r2SCAN gives an O atom (neighbours Zn at 1.93 Å (which has 4 O), Zn at 1.98 Å (4 O), Zn at 1.99 Å (4 O), In at 2.39 Å (5 O); 2.51 Å from the defect) at interstitial H (charge -1; as H on metal; nearest metals In at 1.8 Å, In at 2.1 Å, Zn at 2.2 Å, Zn at 2.4 Å and Zn at 3.2 Å) in In-Ga-Zn oxide (amorphous, 1:1:4 metal atomic ratio) (remark: such values missed their lab check; a learned potential made the glass; usually not the lowest form at this charge) an oxygen-17 quadrupolar coupling C_Q of -1.88 MHz and a η (EFG) of 0.32.